DFT results

Within r2SCAN, PdPt2AgO6 (space group Cmmm) is found to have an average distance from Pd to its 4 nearest neighbors of 1.992 Å.
The (110) surface of Rh5NiAl4 intermetallic (space group P4/mmm) (film thickness 6.3 Å) was studied in PBEsol, where its specific surface energy equals 2.20 J m-2.
Within DD-r2SCANH, indium gallium aluminum selenide (InGa2AlSe4) (space group P3m1) is found to have a theoretical largest gap near E_F of 1.900 eV and a theoretical occupied-unoccupied gap of 1.900 eV.
In at the Sn position in thallium tin sulfide (Tl2Sn2S3) (space group C2/c) (substitution level 1/8) was studied in r2SCAN, where its substitution energy E_sub equals 0.33 eV.
Pd2Cu7 intermetallic (space group P-31m) was studied in MEAM (force field) (remark: without LO-TO splitting), where its ω_max(Γ) equals 233 cm-1.
Within AM05, Lu substituting for Ta in Ta2Si (space group I4/mcm) (1 in 16) (remark: doubtful: it includes the strain energy of another functional's geometry) is found to have a substitution energy E_sub of 0.61 eV.
Within HSE06, a neutral Cd vacancy (site 2 of 3) in Cd3Ga2GeO8 (space group Cm) (28-atom cell) is found to have a theoretical largest gap near E_F of 1.478 eV, a theoretical occupied-unoccupied gap of 0.559 eV, a total spin moment per cell of 2 μ_B and a maximum site-projected spin moment of 0.720 μ_B.
the GeSiC (010) surface (space group Cm) (film thickness 5.0 Å) was studied in HSE06, where its theoretical band gap equals 0.00 eV.
Within ωB97X, neutral F in an interstitial position in rubidium mercury bismuth bromide (RbHgBiBr6) (space group P312) (calculated in a cell of 27 atoms) (remark: doubtful) is found to have a theoretical largest gap near E_F of 5.791 eV.
Neutral H in an interstitial position in MnCr2GeS6 (space group R3) (calculated in a cell of 30 atoms) was studied in HSE06, where its theoretical occupied-unoccupied gap equals 0.000 eV, its total spin moment per cell equals 32 μ_B and its maximum site-projected spin moment equals 4.445 μ_B.
barium calcium copper silicide (BaCaCu2Si2) (space group P-3m1) was studied in SevenNet-l3i5 (machine-learned potential), where its elastic constant C44 equals 26.93 GPa, its Poisson's ratio from the Hill-averaged bulk and shear moduli equals 0.323, its longitudinal sound velocity v_l (polycrystalline) equals 4.654 km/s, its aggregate shear-wave velocity V_S equals 2.380 km/s and its θ_D from the mean sound velocity equals 280.9 K.
Within rev-vdW-DF2, the BeCd2SeTe2 (100) surface (space group I-4m2) (film thickness 6.4 Å) is found to have a theoretical band gap of 1.27 eV.
Bi at the C position in copper(I) tetracyanoborate (space group P-43m) (substitution level 1/16) was studied in LDA (remark: doubtful), where its total spin moment per cell equals 0.333 μ_B and its maximum site-projected spin moment equals 0.115 μ_B.
The (010) surface of La2RhSn4 intermetallic (space group Amm2) (film thickness 6.9 Å) was studied in HSE06 (remark: doubtful: the cell's symmetry or starting geometry may have kept it from a lower structure), where its vacuum work function equals 3.77 eV.
Fe4Ni (space group R-3m) was studied in BEEF-vdW, where its net spin moment equals 2.21 Bohr magnetons per atom. As measured, Fe0.8Ni0.2 (alloy) has a saturation moment per atom of 2.22 μB.
Within r2SCAN, a two-dimensional (2D) nanosheet of HfSeTe (space group Cm) (1-layer) is found to have an IP of 4.95 eV.
Within LDA, Ag7AuAlGeSb (space group Cm) (remark: doubtful: it includes the strain energy of another functional's geometry) is found to have a ΔE_mix vs. Cm Ag7AuAl2Sb and Cm Ag7AuGe2Sb of 1.791 meV/atom.
Within LDA, Zn2Mo3O8 (space group P63mc) (remark: doubtful: it includes the strain energy of another functional's geometry) is found to have a formation energy from the elements of -2.12 eV/atom.
Within TM, rubidium silver telluride (RbAg3Te2) (space group C2/m) (remark: doubtful: it includes the strain energy of another functional's geometry) is found to have a formation energy from the elements of -0.38 eV/atom.
Ba at the K position in cesium potassium rhodium chloride (Cs2KRhCl6) (space group Fm-3m) (substitution level 1/4) was studied in PBEsol, where its total spin moment per cell equals 1 μ_B and its maximum site-projected spin moment equals 0.208 μ_B.
Within HSE06, a (100)-oriented slab of silver zinc vanadium oxide (AgZnVO4) (thickness ≈ 8 Å) is found to have a theoretical band gap of 3.58 eV.
Within BEEF-vdW, the (100) surface of SrIn8 (space group I4/mmm) (4.9 Å film) is found to have a vacuum work function of 4.24 eV.
Within HSE06, Ga6PAs5 (space group C2) is found to have a formation energy from the elements of -0.47 eV/atom.
The (010) surface of Y2Cu2Ga (space group C2/c) (10.8 Å film) was studied in LDA, where its theoretical band gap equals 0.00 eV.